Calculated properties

According to r²SCAN, a Si₂Ge≡Ge• centre near the SiO₂/relaxed Si₀.₅Ge₀.₅(001) interface (1.4 Å into the Si0.5Ge0.5 from interface 1, total charge 0, reaction: Ge-F + H2O → Ge-OH + HF) (remark: one path at one site in one model; not checked against measurements) has a reactant-state energy measured from the neutral passivated site and a gas-phase H₂O molecule at infinite separation of -0.23 eV, a ΔETS relative to a lone neutral passivated DB and H₂O gas of 0.77 eV and a final-state energy EFS measured from the neutral passivated site and gas-phase H₂O at infinite separation of -0.03 eV.